Calculated properties

compound & space group & case & functional & remark & result \\
\hline
Rb2O2H2SeCl4 & Cmc21 & - & DFT-r2SCAN & without LO-TO splitting & highest-frequency Γ mode without LO–TO splitting 3803 cm⁻¹ \\
AlSnSe & R-3m, rhombohedral & - & HSE06+SOC & - & intrinsic carrier density at 300 K 1.1e+20 cm^-3; intrinsic carrier density at 600 K 1.9e+20 cm^-3; intrinsic carrier density at 900 K 2.7e+20 cm^-3 \\
potassium beryllium phosphate & Pna2$_1$, orthorhombic & free carriers (electrons) & r²SCAN+SOC & - & maximum PF/τ at 300 K 3.1 ×10¹⁰ W/(m K² s); maximum PF/τ at 600 K 8.5 ×10¹⁰ W/(m K² s); maximum PF/τ at 900 K 16 ×10¹⁰ W/(m K² s) \\
Bi$_3$NbO$_7$ & P-1, triclinic & hole carriers & HSE06+SOC & - & S at carrier concentration 1e+18 cm⁻³ and T = 600 K 690 μV/K; S at carrier concentration 1e+19 cm⁻³ and T = 600 K 492 μV/K; S at carrier concentration 1e+20 cm⁻³ and T = 600 K 296 μV/K; S at carrier concentration 1e+21 cm⁻³ and T = 600 K 112 μV/K \\
Cd$_2$Sn$_2$As$_3$P & C2, monoclinic & hole carriers & HSE06+SOC & - & S at carrier concentration 1e+18 cm⁻³ and T = 600 K 527 μV/K; S at carrier concentration 1e+19 cm⁻³ and T = 600 K 347 μV/K; S at carrier concentration 1e+20 cm⁻³ and T = 600 K 184 μV/K; S at carrier concentration 1e+21 cm⁻³ and T = 600 K 77 μV/K \\
Sr2ZnPN & P21/m & - & r²SCAN+SOC & - & intrinsic carrier density at 600 K 1.2e+15 cm^-3; intrinsic carrier density at 900 K 1.1e+17 cm^-3 \\
Bi$_2$AsTe & R-3m, rhombohedral & - & PBEsol+SOC & - & (1/ρ)(dρ/dT) at 300 K 0.34 % per K; ρ(77 K) 6.3 uOhm cm; ρ$_{wire}$ (8 nm, 300 K, best of three axes) 39 uOhm cm; electronic mean free path λ at T = 300 K weighted by contribution to the current 4.7 nm; transport relaxation time τ$_{tr}$ (Drude model, 300 K) 4.3 fs; κ$_e$ (Wiedemann–Franz, 300 K) 26 W m⁻¹ K⁻¹ \\
ThPt & Cmcm, orthorhombic & - & PBEsol+SOC & - & ρ (I ∥ a) at 300 K 17 uOhm cm; b-axis resistivity at 300 K 20 uOhm cm; resistivity ρ$_c$ at T = 300 K 18 uOhm cm \\
Zr$_2$Pd$_2$InSb & I-42d, tetragonal & - & r²SCAN+SOC & The undoped crystal's own electrons and holes change the coefficient by 10 μV/K or more up to 10¹⁹ per cm³ at 600 K and up to 10²⁰ at 900 K, and the second set's often at heavier doping and lower temperature too. Those values, of which some even have their sign reversed, hang on the gap, and on giving electrons and holes the same relaxation time. HSE06 gives these bands a gap of 0.63 eV & thermoelectric power of the undoped crystal at 300 K with density-of-states scattering -493 μV/K; thermoelectric power of the undoped crystal at 600 K with density-of-states scattering -340 μV/K; thermoelectric power of the undoped crystal at 900 K with density-of-states scattering -272 μV/K \\
CaGe(PO$_4$)$_2$ & C2/c, monoclinic & T = 600 K & DFT-r2SCAN & - & third- to second-order force ratio F$_3$/F$_2$ in percent at classical thermal displacements 18; Γ$_{4ph}$ as a percentage of Γ$_{total}$ for heat-carrying phonons 18; Wigner coherence term as a percentage of total κ$_L$ 28 \\
Ca3In2P4 & Pnnm & - & HSE06+SOC & - & thermoelectric power of the undoped crystal at 900 K with density-of-states scattering 210 μV/K \\
InAlP$_2$ & I-42d, tetragonal & - & DFT-r2SCAN & - & maximum longitudinal piezoelectric stress coefficient 0.03 C/m2; largest longitudinal piezoelectric charge coefficient 0.3 pC/N; maximum shear piezoelectric charge constant 0.7 pC/N; abs(d$_h$) 0.0 pC/N; maximum longitudinal piezoelectric voltage coefficient g$_{33}$* 3.2 mV m/N; (k_t²)_max 0.0 % \\